Computed values

Crystal	Space group	System	Functional	Remark	Result
TiWZn6	P4/mmm	+1% biaxial strain in the (001) plane	DFT (PBE)	-	density of states within about 0.2 eV of the Fermi level 0.358 states/eV per atom
Sn2CGe	R3m	-	SevenNet-0 (machine-learned potential)	doubtful: it relaxed to a cell whose proportions differ from the given one's by over 8%	shear modulus (Hill average) 17.26 GPa; Young's modulus (Hill average) 47.75 GPa; elastic constant C11 89.06 GPa; elastic constant C12 47.23 GPa; elastic constant C13 62.43 GPa; elastic constant C33 97.39 GPa